DFT results

At the DFT-HSE06 level, a (010) slab of ordered Ga$_{0.5}$Al$_{0.5}$N in Pna2$_{1}$, no. 33 (6.3 Å thick) shows a calculated smallest direct gap of 3.546 eV.
According to DFT-HSE06, a tin-on-germanium substitution (SnGe) (6-fold site) in ZrRh$_{6}$Ge$_{4}$ in P$\bar{6}$m2, no. 187 (8.33% Sn-doped) has a density of states within about 0.4 eV of the Fermi level of 0.303 states/eV per atom.
According to r2SCAN+rVV10, Pd$_{2}$Al in I4/mmm, no. 139 has a density of states within about 0.2 eV of the Fermi level of 0.346 states/eV per atom and a mean Fermi velocity of 7.486 10⁵ m/s.
At the PET-MAD-S 1.6 (machine-learned potential) level, Rb$_{2}$AgCl$_{7}$ in C2/m, no. 12 shows a bulk modulus of 13 GPa.
According to DFT-PBEsol, PbMn$_{2}$Cl$_{6}$ in P$\bar{3}$1m, no. 162 has a formation energy of -1.10 eV per atom.
According to r2SCAN+rVV10, ordered Cd$_{0.5}$Hg$_{0.5}$Te in P3m1, no. 156 has a calculated band gap of 0.17 eV.
According to DFT (LDA), a (100) slab of SrPb$_{2}$F$_{6}$ in Immm, no. 71 (8.3 Å thick) has a calculated band gap of 4.54 eV.
According to MN15, a neutral vacant rubidium site (VRb) (site 1 of 2) in RbSbS$_{2}$ in P$\bar{1}$, no. 2 (periodic cell with 32 atoms) has a calculated gap between filled and empty levels of 2.271 eV, a net spin moment of the cell of 1 μB and a largest spin moment on one atom of 0.229 μB.
According to DFT-HSE06, an aluminum-on-mercury substitution (AlHg) in ordered Cd$_{0.5}$Hg$_{0.5}$S$_{0.5}$Te$_{0.5}$ in I2$_{1}$2$_{1}$2$_{1}$, no. 24 (site fraction 1/8) (remark: doubtful: it includes the strain energy of another functional's geometry) has a substitution energy of -0.60 eV.
At the BEEF-vdW level, Co$_{2}$V$_{2}$O$_{7}$ (cobalt pyrovanadate) in C2/m, no. 12 (remark: doubtful: it includes the strain energy of another functional's geometry) shows a formation energy of -1.77 eV per atom.
According to DFT-r2SCAN, a (11$\bar{2}$0) slab of FeCo$_{2}$Ni$_{4}$ in R3m, no. 160 (6.1 Å thick) has a work function of 4.30 eV.
At the optB88-vdW level, a (110) slab of Sr$_{2}$PtH$_{6}$ in Cmce, no. 64 (5.1 Å thick) shows an ionization potential of 4.36 eV.
According to PET-OMAD-S (machine-learned potential), the (110) surface of Al in I4/mmm (16.0 Å film) (remark: doubtful) has a surface energy of 1.07 J/m². In the lab, Al (Fm-3m) shows a mean surface energy of 1.14 J/m² (at 23-32% of melting temperature, possibly oxidized surface, void annealing).
According to DFT (LDA), HfTi$_{2}$Ir$_{2}$PdZnIn$_{2}$ in Amm2, no. 38 has a reflectance at 589 nm of 55.20 %, a refractive index at 589 nm of 3.574, an extinction coefficient at 589 nm of 3.316, a refractive index at 193 nm of 1.357 and an extinction coefficient at 193 nm of 2.137.
According to r2SCAN+SOC, a (11$\bar{2}$0) slab of Ca$_{2}$LaAg$_{2}$Ge$_{2}$ in R$\bar{3}$m, no. 166 (11.4 Å thick) has a density of states within about 0.2 eV of the Fermi level of 0.447 states/eV per atom.
At the r2SCAN+rVV10 level, a (100) slab of Y$_{3}$Sn$_{7}$ in Cmmm, no. 65 (4.4 Å thick) (remark: doubtful) shows a density of states within about 0.2 eV of the Fermi level of 0.342 states/eV per atom.
At the HSE03 level, a thin (100)-oriented layer of Y$_{5}$P$_{4}$S (~9 Å thick ({310} of the parent cubic lattice), outermost Y replaced by Sc) shows a calculated band gap of 0.00 eV.
At the SCAN+rVV10 level, a (100) slab of ordered CdSe$_{0.5}$Te$_{0.5}$ in P4/nmm, no. 129 (4.2 Å thick) (remark: doubtful: it includes the strain energy of another functional's geometry) shows a surface energy of 0.41 J/m².
At the DFT-r2SCAN level, Y$_{2}$Co$_{2}$IrRh in C2/m, no. 12 (remark: not the ground state) shows a calculated band gap of 0.00 eV.
At the r2SCAN+rVV10 level, Sc$_{2}$In$_{3}$GaN$_{6}$ in C2/m, no. 12 (remark: doubtful: the cell's symmetry or starting geometry may have kept it from a lower structure) shows a calculated widest gap near the Fermi level of 0.940 eV and a calculated gap between filled and empty levels of 0.940 eV.
At the DFT-r2SCAN level, a (010) slab of ordered Ta$_{0.5}$Nb$_{0.5}$Co in P2$_{1}$/m, no. 11 (3.9 Å thick) shows a work function of 4.49 eV.
At the PBEsol+DMFT level, a (110) slab of CoNiCuAl$_{3}$ in P4mm, no. 99 (4.1 Å thick) shows a largest lasting moment of a d shell in the paramagnet of 0.530 μB, a largest instantaneous moment of a d shell of 1.423 μB and a mass enhancement of the quasiparticles of 1.577.
At the optPBE-vdW level, a platinum-on-copper substitution (PtCu) in ZrRh$_{2}$Cu in P4/mmm, no. 123 (site fraction 1/8) (remark: doubtful) shows a density of states within about 0.4 eV of the Fermi level of 0.813 states/eV per atom.
According to DFT-PBEsol, V2Pd5 in C2/c has a density of states within about 0.4 eV of the Fermi level of 1.058 states/eV per atom, a spin polarisation near the Fermi level of 8.24 %, a shear modulus (Hill average) of 64.65 GPa, a Young's modulus (Hill average) of 175.8 GPa, a largest spin moment on one atom of 0.404 μB and a Poisson's ratio (Hill average) of 0.359.